Computed values

r2SCAN+U predicts that AgFePt2O6 (C2/m) (remark: the magnetic order is undecided) has a total magnetic moment per atom of 0.50 μB per atom.

r²SCAN gives SrLaFe9Pt3InSb36 (P3, no. 143) a total magnetic moment per atom of 0.00 μB per atom.

r²SCAN gives CrSi2 (I4/mmm, no. 139) a total magnetic moment per atom of 0.00 μB per atom.

r²SCAN gives ZnBe2Te3 (Imm2, no. 44) a total magnetic moment per atom of 0.00 μB per atom.

HSE06 gives InAlO3 (P63/mmc) a total magnetic moment per atom of 0.00 μB per atom.

r²SCAN gives W2MoAl2Si4 (C222, no. 21) a total magnetic moment per atom of 0.00 μB per atom.

r²SCAN predicts that CoAsO4 (Cmmm, no. 65) has a total magnetic moment per atom of 0.00 μB per atom.

r²SCAN predicts that Rb4CuCdSnAs (Pmma, no. 51) has a total magnetic moment per atom of 0.00 μB per atom.

r²SCAN gives KCoAs (P4/nmm, no. 129) a total magnetic moment per atom of 0.00 μB per atom.

r²SCAN predicts that LiCa2Al (Fm-3m, no. 225) has a total magnetic moment per atom of 0.00 μB per atom.

r2SCAN+rVV10 gives PbInSeI (R3m) a total magnetic moment per atom of 0.00 μB per atom.

r2SCAN+U gives Ni4Nb2O9 (Pnna, no. 52) a total magnetic moment per atom of 0.00 μB per atom.

r²SCAN predicts that Fe3RuB16 (P2/m) (remark: the magnetic order is undecided) has a total magnetic moment per atom of 0.06 μB per atom.

r2SCAN+rVV10 predicts that Ag4Pd4Au2Po4Te7 (P-3m1, no. 164) has a total magnetic moment per atom of 0.00 μB per atom.

r²SCAN gives BiBr3 (R-3c, no. 167) a total magnetic moment per atom of 0.00 μB per atom.

GGA-PBEsol gives Mg5TaN4 (P2/c, no. 13) a total magnetic moment per atom of 0.00 μB per atom.

r²SCAN predicts that CoNi4Si10 (I4/m, no. 87) has a total magnetic moment per atom of 0.00 μB per atom.

r2SCAN+rVV10 predicts that Li2Te (P63/mmc, no. 194) has a total magnetic moment per atom of 0.00 μB per atom.

r²SCAN gives AlCrP2O2N4 (P21/m, no. 11) a total magnetic moment per atom of 0.00 μB per atom.

r2SCAN+rVV10 predicts that RaHfSe3 (Pnma, no. 62) has a total magnetic moment per atom of 0.00 μB per atom.

r²SCAN gives LiSn4 (P-6m2, no. 187) a total magnetic moment per atom of 0.00 μB per atom.

r²SCAN gives Sr2(NO3)(OH)3 (P-62m) a total magnetic moment per atom of 0.00 μB per atom.

HSE06+D3 gives RbTiTaO5 (Pnma) a total magnetic moment per atom of 0.00 μB per atom.

vdW-DF3-opt2 gives Y2BC (C2/m, no. 12) a total magnetic moment per atom of 0.00 μB per atom.

r2SCAN+rVV10 predicts that Cu9Sc5Se12 (Cm, no. 8) has a total magnetic moment per atom of 0.00 μB per atom.

r²SCAN gives Ca6NbO8 (Cmmm) a total magnetic moment per atom of 0.00 μB per atom.

r2SCAN+U predicts that Ba2Cu3O5 (Cmmm, no. 65) has a total magnetic moment per atom of 0.00 μB per atom.

r2SCAN+U gives Mg2CrNb2O8 (P21/c, no. 14) (remark: the magnetic order is undecided) a total magnetic moment per atom of 0.31 μB per atom.

r²SCAN gives Ga2WN4 (R-3, no. 148) a total magnetic moment per atom of 0.00 μB per atom.

r2SCAN+rVV10 predicts that Cu3Au-type ZrIr3 has a total magnetic moment per atom of 0.00 μB per atom.

r²SCAN predicts that ScB3C3 (P-62m) has a total magnetic moment per atom of 0.00 μB per atom.

r²SCAN gives Pt3In2S2 (R-3m, no. 166) a total magnetic moment per atom of 0.00 μB per atom.